Calculated properties

Crystal; Case; Method; Remark; Result
scission of SiH3Cl* into SiH2Cl* and H* on the (011) face of IrSi terminated by Si (axes b < a < c); -; optB88-vdW//rev-vdW-DF2; the same calculation in rev-vdW-DF2 missed its lab check; "reaction barrier measured from the adsorbed reactant 0.05 eV; saddle-point energy with respect to the gaseous reactant -0.38 eV"
Si(OEt)4 adsorbed on bare NiSi(010), in the setting Pnma, whose b is the shortest axis; coverage 0.44 per nm², intact; r2SCAN+rVV10; "not checked against measurements; the thin slab distorts; the surface is metastable, as it has a lower form"; energy of adsorption, negative when adsorption is favorable -1.59 eV
an isolated pair of neutral Ne and Pb atoms; lowest electronic state found, relative to the separate atoms; scalar-relativistic PBE0; not checked against measurements; "interatomic potential at 0.25 Å 7894.1 eV; interatomic potential at 0.3 Å 5081.5 eV; interatomic potential at 0.35 Å 3436.0 eV; interatomic potential at 0.4 Å 2414.2 eV; interatomic potential at 0.45 Å 1738.5 eV; interatomic potential at 0.5 Å 1272.2 eV"
Co-decorated Σ5 (210)[001] symmetric tilt GB in face-centred cubic Cu; substituting for Cu, 7.0 solute atoms per nm²; r2SCAN + Landauer transport; "this method missed its lab check on pure metals' clean boundaries; the solute hardly binds there; the solute's site lies off the boundary plane; the functionals differ widely on the added resistance; what a magnetic solute adds depends strongly on the functional"; "added area-specific resistance vs. the undoped boundary 0.13 fΩ m²; RA 0.272 fΩ m²; average electron reflection coefficient 23.9 %; specific Landauer conductance (per unit area) 0.8802 ×10¹⁵ S/m²"
the aqueous reaction HF + GeHF(GeH3)2 → GeHF2(GeH3) + GeH4; undissociated molecules at 1 mol/L in pure water, no explicit solvent; PBE0-D3(BJ)/SMD//B3LYP-D4; "checked against only a few measurements; the continuum hydrates HF too weakly"; free-energy change ΔG from reactants to products at 25 °C -28.5 kJ/mol
zinc monoxide; P on the Zn site (P_Zn), charge +3, no free-carrier scattering, 1e20 defects/cm³; HSE06 (partly with r2SCAN force constants) + T-matrix and Boltzmann transport; the same calculation in r2SCAN missed its lab check on dopants that give free carriers; "average defect scattering rate of 1.5 THz phonons from mass contrast alone 0.20 ns⁻¹; average defect scattering rate of 2 THz phonons from mass contrast alone 0.64 ns⁻¹; average defect scattering rate of 3 THz phonons from mass contrast alone 5.2 ns⁻¹; average defect scattering rate of 4 THz phonons from mass contrast alone 17 ns⁻¹"
aqueous Hf(OH)2F-OHf(OH)3 + H3PO4 reaction (Hf–O cleavage, HfO2 cluster model); 3 further explicit waters, etchant at 1 mol/L, a path on which the metal first binds the new group; LC-ωPBE-D3(BJ)/SMD//B3LYP-D4; "this method missed its lab check; the metal has fewer neighbors than in many solids, so may react far more easily than its film; the metal may hold too few waters; ωB97M-V's barriers on metals are below measured ones; forms with a further bridge, which can be much lower, were left out"; "Gibbs free energy of activation ΔG‡ at 25 °C for the greatest climb from the reactants or any previously reached minimum 72.5 kJ/mol; log10(k_Eyring/s⁻¹) per bond at 25 °C with 1 mol/L etchant 0.1"
gaseous Hf(OMe)3(SH); -; PBE0-D3(BJ); -; "molecular dipole moment 3.29 D; energy of the highest occupied molecular orbital -6.86 eV; calculated HOMO–LUMO gap 6.43 eV; ZPE correction to the electronic energy 348.7 kJ/mol; standard-state entropy at 298 K 523 J/(mol K); ω of the strongest IR band (harmonic) 1223 cm⁻¹"
Zn,W-codoped polar orthorhombic ZrO2 (Pca2₁) with 3.12% Zn and 3.12% W on the cation sites; stress-free, one quasi-random Zr30ZnWO64 cell; r2SCAN+rVV10; -; "average AIM (Bader) charge of Zn 1.41 e; average AIM (Bader) charge of Zr 2.69 e; average AIM (Bader) charge of W 3.14 e; average AIM (Bader) charge of O -1.33 e"
amorphous indium gallium zinc oxide with an atomic ratio of In:Ga:Zn = 1:3:2; "In atom (bonded to 6 O; to 5 O without the defect; 2.92 Å from the defect) at interstitial H (charge +1; as a hydroxyl; nearest metals Ga at 2.3 Å, Zn at 2.7 Å, In at 2.7 Å, Ga at 2.9 Å and In at 2.9 Å)"; LAK on r2SCAN geometries; "such values missed their lab check, which had only other elements; a learned potential made the glass"; quadrupole coupling constant C_Q of ¹¹⁵In 261 MHz
monoclinic hafnium(IV) oxide; As on the Hf site (As_Hf), charge 0, spin 1/2, about C1 symmetry, nucleus: O with 1 As at 1.80 Å and 2 Hf at 2.16 to 2.21 Å, 1.8 Å from the atom with the most spin; HSE06 hybrid DFT; this charge is never the stable one; "¹⁷O principal hyperfine coupling constant (smallest in magnitude) -26.6 MHz; oxygen-17 hyperfine interaction tensor eigenvalue with the middle absolute value -27.2 MHz; largest-magnitude principal value of the ¹⁷O hyperfine tensor -77.9 MHz; core spin-polarisation contribution to A_iso(¹⁷O) 13.3 MHz"
aqueous cleavage of the Al-N bond of [Al(OH)3-NH2]⁻ (a cluster model of AlN in an alkali) by acid hydrolysis with H3O⁺; 3 further explicit waters, etchant at 1 mol/L, hydrolysis; ωB97M-V/C-PCM//B3LYP-D4; "this method missed its lab check; includes the metal's uptake of water; the metal may hold too few waters"; "G_rel of the reactant complex (RC) at 25 °C, with the infinitely separated reactants set to zero -123.2 kJ/mol; Gibbs free energy of activation for Al–N bond cleavage at 25 °C relative to the separated reactants -98.6 kJ/mol; relative free energy of the product complex (PC) at 25 °C, with the sum of the isolated reactants set to zero -143.3 kJ/mol"